Q: What does WC give for a neutral Cu interstitial in Cu2HfP2 (P-3m1) (30-atom cell, from the pure elements) (remark: doubtful: it includes the strain energy of another functional's geometry)?
A: The E_form is 0.91 eV.